r²SCAN+rVV10 gives barium-doped tetragonal Hf₀.₅Zr₀.₅O₂ (space group P42/nmc) with Ba on 3.12% of its cation sites and compensating vacancies on 1.56% of its O sites (epitaxially strained to the (001) plane of the polar phase at +2% biaxial strain, in its own lowest-energy orientation, single Zr₁₆Hf₁₅BaO₆₃ SQS) (remark: the tetragonal cell is distorted, and is tetragonal only on average) a volume per cation site of 35.13 Å3 and a mean in-plane stress (tensile positive) of 6.2 GPa.

r²SCAN+rVV10 predicts that HfO₂ in the centrosymmetric orthorhombic Pbcn structure with aluminum and cerium substituting for 12.5% and 6.25% of the cations, respectively, and charge-balancing vacancies at 3.12% of the oxygen positions (zero stress, one Hf₂₆Al₄Ce₂O₆₂ special quasirandom structure (SQS)) has a volume per cation site of 35.37 Å3.

r²SCAN+rVV10 gives polar orthorhombic (Pca21) ZrO₂ with Sr on 6.25% of the cation sites and compensating vacancies on 3.12% of the O sites, with the dopants filling adjacent cation planes in turn, normal to the polar phase's b axis (unclamped Zr₃₀Sr₂O₆₂ supercell, homogeneous polarization inversion via centrosymmetric Pbcm, O shifting across the cation planes) a V/N_cation at the transition state of 33.86 Å3 and a computed band gap E_g (at the transition state) of 3.22 eV.

r²SCAN+rVV10 predicts that ZrO₂ in the polar orthorhombic Pca2_1 structure with Y replacing 6.25% and Ge replacing 3.12% of the cations, charge-balanced by vacancies on 1.56% of the O sites (zero stress, single Zr₂₉Y₂GeO₆₃ SQS, homogeneous polarization switching via the tetragonal phase) has a V/N_cation at the transition state of 34.17 Å3 and a computed band gap E_g (at the transition state) of 4.07 eV.

r²SCAN+rVV10 gives polar orthorhombic (Pca21) Hf₀.₅Zr₀.₅O₂ with Y on 6.25% of the cation sites and compensating vacancies on 1.56% of the O sites (zero stress, single Hf₁₅Zr₁₅Y₂O₆₃ SQS, homogeneous polarization switching via the tetragonal phase) a V/N_cation at the transition state of 33.81 Å3 and a computed band gap E_g (at the transition state) of 4.19 eV.

r²SCAN+rVV10 predicts that polar orthorhombic (Pca21) Hf₀.₅Zr₀.₅O₂ with La on 6.25% of the cation sites and compensating vacancies on 1.56% of the O sites (zero stress, single Hf₁₅Zr₁₅La₂O₆₃ SQS, homogeneous polarization switching via the tetragonal phase) (remark: the tetragonal structure is distorted) has a V/N_cation at the transition state of 34.30 Å3 and a computed band gap E_g (at the transition state) of 4.39 eV.

r²SCAN+rVV10 gives polar orthorhombic (Pca21) ZrO2 with Gd on 6.25% of the cation sites and compensating vacancies on 1.56% of the O sites ((111) film at 0% biaxial strain, one quasi-random Zr30Gd2O63 cell, uniform polarization reversal with the polar and spacer layers swapping roles) (remark: 4f levels left out) a V/N_cation at the transition state of 34.35 Å3 and a computed band gap E_g (at the transition state) of 4.31 eV.

r²SCAN+rVV10 gives gadolinium-doped tetragonal Hf₀.₅Zr₀.₅O₂ (space group P42/nmc) with Gd on 12.5% of its cation sites and compensating vacancies on 3.12% of its O sites (epitaxially strained to the (001) plane of the polar phase at 0% biaxial strain, in its own lowest-energy orientation, single Hf₁₄Zr₁₄Gd₄O₆₂ SQS) (remark: the tetragonal cell is distorted, and is tetragonal only on average) a volume per cation site of 34.19 Å3 and a mean in-plane stress (tensile positive) of 2.4 GPa.

r²SCAN+rVV10 gives polar orthorhombic (Pca21) Hf₀.₅Zr₀.₅O₂ with Ba on 6.25% of the cation sites and compensating vacancies on 3.12% of the O sites (zero stress, single Hf₁₅Zr₁₅Ba₂O₆₂ SQS, lowest-energy unconstrained switching path found, 32 f.u. reversed) a V/N_cation at the transition state of 33.82 Å3 and a computed band gap E_g (at the transition state) of 4.35 eV.

r²SCAN+rVV10 predicts that antipolar orthorhombic (Pbca) ZrO₂ doped with 6.25 cat.% Mg, charge-compensated by oxygen vacancies on 3.12% of the O sites (zero stress, one Zr₃₀Mg₂O₆₂ special quasirandom structure (SQS)) has a volume per cation site of 33.57 Å3.

r²SCAN+rVV10 gives Al₀.₆₇Sc₀.₃₃N in the NaCl (B1) structure containing 2.08% magnesium and 2.08% titanium on the metal sites (zero stress, one Al₃₀Sc₁₆TiMgN₄₈ special quasirandom structure (SQS)) a volume per cation site of 18.81 Å3.

r²SCAN+rVV10 predicts that layered hexagonal GaN alloyed with In (41.7% of the cation sublattice), flat layers imposed (zero stress, one Ga₂₈In₂₀N₄₈ special quasirandom structure (SQS)) has a volume per cation site of 25.31 Å3 and a ratio of lattice constants c/a of 1.390.

r²SCAN+rVV10 gives polar orthorhombic (Pca21) Hf₀.₅Zr₀.₅O₂ with Cd on 6.25% of the cation sites and compensating vacancies on 3.12% of the O sites (zero stress, single Hf₁₅Zr₁₅Cd₂O₆₂ SQS, homogeneous polarization switching via the tetragonal phase) a V/N_cation at the transition state of 33.75 Å3 and a computed band gap E_g (at the transition state) of 3.86 eV.

r²SCAN+rVV10 gives polar orthorhombic (Pca21) HfO₂ with Mg on 3.12% of the cation sites and compensating vacancies on 1.56% of the O sites (ε = -2% (biaxial), (001) film, Hf₃₁MgO₆₃ SQS supercell, uniform P reversal, oxygen moving across the cation planes via a Pbcm structure) a V/N_cation at the transition state of 32.07 Å3 and a computed band gap E_g (at the transition state) of 4.01 eV.

r²SCAN+rVV10 gives P42/nmc Hf₀.₇₅Zr₀.₂₅O₂ containing 6.25% uncompensated V_O per O site (zero stress, one Hf₂₄Zr₈O₆₀ special quasirandom structure (SQS)) a volume per cation site of 32.96 Å3.

r²SCAN+rVV10 predicts that AlN (wurtzite), La content 8.33% of cation sites ((0001) film under +1% biaxial strain, one quasirandom Al₄₄La₄N₄₈ supercell, lowest of the unconstrained polarization-reversal paths found, 48 f.u. reversed) has a V/N_cation at the transition state of 22.98 Å3, a ratio of lattice constants c/a at the transition state of 1.602 and a computed band gap E_g (at the transition state) of 3.00 eV.